First-principles data

YPtSi$_{3}$ (I4mm, tetragonal) | DFT-r2SCAN | average Bader volume per Y atom: 15.2 Å3 | average Bader volume per Pt atom: 25.9 Å3 | average Bader volume per Si atom: 15.1 Å3
ordered Ba$_{0.5}$Sr$_{0.5}$MoO$_{4}$ (I$\bar{4}$m2, tetragonal) | DFT-r2SCAN | average Bader volume per Ba atom: 23.4 Å3 | average Bader volume per Sr atom: 17.7 Å3 | average Bader volume per Mo atom: 11.3 Å3 | average Bader volume per O atom: 19.0 Å3
CaPtGa (P6$_{3}$/mmc, hexagonal) | DFT-r2SCAN | average Bader volume per Ca atom: 13.4 Å3 | average Bader volume per Pt atom: 31.0 Å3 | average Bader volume per Ga atom: 18.8 Å3
ScZr$_{5}$Al$_{3}$ (P6$_{3}$/mcm, hexagonal) | DFT-r2SCAN | average Bader volume per Sc atom: 13.5 Å3 | average Bader volume per Zr atom: 19.4 Å3 | average Bader volume per Al atom: 25.1 Å3